{"formula": "interstitial O in loosely packed, low-density amorphous InGaZnO4 (5.53 g/cm³)", "case": "at a site where it rests at charge 0 as a peroxide ion, with O bonded to Zn at 2.00 Å, Ga at 2.05 Å, In at 2.38 Å, and O bonded to Zn at 1.97 Å, Zn at 2.11 Å, Fermi level at the conduction band minimum, against ½O2", "xc": "r²SCAN", "remark": "a learned potential made the glass; not checked against measurements, and a related check on crystals missed; one site in one model; includes a lasting rearrangement of the glass", "E^f (q = -2) [eV]": -1.03}
{"formula": "CH3CCH2* on Al-terminated NiAl(100)", "xc": "r2SCAN+rVV10//rev-vdW-DF2", "remark": "the same calculation in rev-vdW-DF2 missed its lab check", "formation energy referenced to gas-phase CH4 and H2 [eV]": 2.02}
{"formula": "Al(CH3)2 on Al/Rh-terminated RhAl(110) with 5.9 preadsorbed Cl atoms/nm²", "case": "slab area 1.01 × 10⁻¹⁴ cm² per cell", "xc": "optB88-vdW//rev-vdW-DF2", "remark": "the same calculation in rev-vdW-DF2 missed its lab check on clean surfaces", "formation energy (reference species: Al(s), CH4(g), H2(g)) [eV]": -0.32, "adsorption energy difference from the bare surface (positive if weaker) [eV]": -0.13}
{"formula": "Al(CH3)3Cl adsorbed on Al/Cu-terminated θ-CuAl2(101)", "xc": "RPBE//rev-vdW-DF2", "remark": "the same calculation in rev-vdW-DF2 missed its lab check", "formation energy referenced to solid Al and gas-phase CH4, HCl and H2 [eV]": 0.99}
{"formula": "NH2NH(ads) on Rh(211) with an initial EtCp coverage of 1.7 per nm²", "case": "slab area 1.78 × 10⁻¹⁴ cm² per cell", "xc": "r2SCAN+rVV10//rev-vdW-DF2", "remark": "the same calculation in rev-vdW-DF2 missed its lab check on clean surfaces; the slab's lower magnetic state isn't used", "formation energy referenced to gas-phase NH3 and H2 [eV]": 0.60}
{"formula": "single Cl-for-O substitution in an amorphous oxide with cation composition In:Ga:Zn = 5:1:3", "case": "EF at CBM, vs. ½Cl2 and ½O2, original O-site coordination: 1 Zn (1.99 Å) + 2 In (2.05, 2.09 Å)", "xc": "HSE06 (relaxed in HSE06)", "remark": "a learned potential made the glass; not checked against measurements; one site in one model; includes a lasting rearrangement of the glass", "E^f (q = +1) [eV]": 0.71}
{"formula": "CHOH on Mo(321) precovered with 1.2 ethylbenzene molecules per nm²", "case": "1.67 nm² cell, PhEt: ethylbenzene", "xc": "RPBE//rev-vdW-DF2", "remark": "the same calculation in rev-vdW-DF2 missed its lab check on clean surfaces", "formation energy referenced to gas-phase CH4, H2O and H2 [eV]": 1.56}
{"formula": "Me-amd adsorbed on Si-terminated NiSi2(111) precovered with 15.6 Ni per nm²", "case": "1.15 nm² cell, Me-amd: N,N'-dimethylacetamidinate", "xc": "RPBE//rev-vdW-DF2", "remark": "the same calculation in rev-vdW-DF2 missed its lab check on clean surfaces", "formation energy referenced to gas-phase CH4, NH3 and H2 [eV]": 4.86, "adsorption energy difference from the bare surface (positive if weaker) [eV]": -0.05}
{"formula": "atomic H adsorbed on Si-terminated tetragonal MoSi2(112) precovered with 6.5 I per nm²", "case": "1.24 nm² cell", "xc": "optB88-vdW//rev-vdW-DF2", "remark": "the same calculation in rev-vdW-DF2 missed its lab check on clean surfaces; the surface itself rearranges; the layer rearranges into a lower form than its reference", "E_f [reference species: H2(g)] [eV]": -0.01, "adsorption energy difference from the bare surface (positive if weaker) [eV]": 0.52}
{"formula": "interstitial H near the interfaces of Hf0.5Zr0.5O2 over SiO2 on Si(001)", "case": "1.3 Å into the amorphous SiO2 from interface 1, the upper (001) face of Si against SiO2, bonded to 1 Si at charge +1, bonded to 1 Si at charge -1, Fermi level at the VBM of Si, against H2 molecules", "xc": "HISS", "remark": "one site in one model; not converged with the cell's size; its depth differs with its charge; not checked against measurements", "defect formation energy E_f for q = -1 [eV]": 2.10}
{"formula": "CF3CO adsorbed on Ir(111) precovered with 3.9 N per nm²", "case": "1.03 nm² cell", "xc": "optB88-vdW//rev-vdW-DF2", "remark": "the same calculation in rev-vdW-DF2 missed its lab check on clean surfaces", "formation energy relative to H2O(g), CH4(g), HF(g) and H2(g) [eV]": 3.82, "adsorption energy difference from the bare surface (positive if weaker) [eV]": 0.33}
{"formula": "CH2CCH adsorbed on the Al/Cu-terminated (001) surface of η2-CuAl, indexed with b < c < a", "xc": "RPBE//rev-vdW-DF2", "remark": "the same calculation in rev-vdW-DF2 missed its lab check", "formation energy referenced to gas-phase CH4 and H2 [eV]": 4.30}
{"formula": "an O vacancy near the interface of amorphous Al2O3 on monolayer WSe2", "case": "5.5 Å into the amorphous Al2O3 from interface 2, at a site bonded to 3 Al, Fermi level at the VBM of monolayer WSe2, against O2 molecules", "xc": "HSE06+D3(BJ)", "remark": "one site in one model; not checked against measurements", "defect formation energy E_f for q = +1 [eV]": 5.36, "defect formation energy E_f for q = 0 [eV]": 6.16}
{"formula": "interstitial O near the SiO2/Si(111) interface", "case": "9.0 Å into the Si from interface 2, bonded to 2 Si at charge 0, Fermi level at the VBM of Si, against O2 molecules", "xc": "HISS", "remark": "one site in one model; not checked against measurements", "defect formation energy E_f for q = 0 [eV]": -2.83}
{"formula": "interstitial C near the interface of SiO2 on the polar faces of 4H-SiC (model 3)", "case": "4.9 Å into the amorphous SiO2 from interface 1, the Si face, (0001), of 4H-SiC against SiO2, bonded to 1 O + 1 Si at charge +2, bonded to 1 O + 2 Si at charge -1, Fermi level at the VBM of 4H-SiC, against graphite", "xc": "HSE", "remark": "one site in one model; not checked against measurements", "defect formation energy E_f for q = +1 [eV]": 4.71}
{"formula": "AlHBr on aluminum-terminated D0₂₃-structured ZrAl3(110)", "xc": "RPBE//rev-vdW-DF2", "remark": "the same calculation in rev-vdW-DF2 missed its lab check", "ΔE_form with Al(s) and HBr(g) as reference states [eV]": -1.59}